Simulation summary

compound & space group & method & result \\
\hline
WRuN2 & P3m1 & DFT (PBEsol) & bulk modulus B0 293 GPa \\
Mn₂S₂Tl & I4/mmm, #139 & DFT (PBEsol) & D(E) averaged from about 0.2 eV below to about 0.2 eV above EF 0.825 states/eV per atom; spin polarisation of the electronic states near the Fermi level -36.52 %; largest local spin magnetic moment μ_spin 0.665 μB \\